DFT results

formula  system  functional  remark  net areal density of Pt atoms added per cycle at 200 °C [atoms/nm²]  net areal density of Si atoms added per cycle at 200 °C [atoms/nm²]  net areal density of Pt atoms added per cycle at 300 °C [atoms/nm²]  net areal density of Si atoms added per cycle at 300 °C [atoms/nm²]
thermal ALD of PtSi on Si-terminated PtSi(011) (axes b < a < c) from Pt(CH3)2(cod), then Si2Cl6, then H2  doses: 10 Pa for 2 s then 100 Pa for 10 s then 100 Pa for 10 s, with 5 s purges, cod: 1,5-cyclooctadiene  a mean-field microkinetic model on rev-vdW-DF2 (worse than guessing on published processes)  this model missed its lab check; growth from the precursor alone may be false; the model has no sink for the precursor's carbon, so any that stays limits growth; some by-products' volatility is assumed; no growth of PtSi, with solid C favoured; that may be false, as this functional puts deposition too far uphill  0.00  0.00  0.00  0.00